## Mo4Te3 (P21/m)
r2SCAN+rVV10 results
calculated band gap: 0.00 eV

## Si2BAs (I-42d)
QSGW results
calculated band gap: 0.94 eV

## Ca2ZrS4 (Pbam)
r2SCAN+rVV10 results
calculated band gap: 1.54 eV

## triclinic Ga2MoSe6 (P1, no. 1)
r2SCAN+rVV10 results
calculated band gap: 0.09 eV

## CoThCl6 (P2/c)
r2SCAN+U+rVV10 results
calculated band gap: 3.01 eV

## triclinic Li31Mg7Mn6N26 (P1, no. 1)
r2SCANh results
calculated band gap: 0.64 eV

## AlHf3N5 (C2/m)
r²SCAN results
calculated band gap: 1.15 eV

## trigonal C6Bi11 (P-3m1, no. 164), no spin
r2SCAN+rVV10 results
calculated band gap: 0.00 eV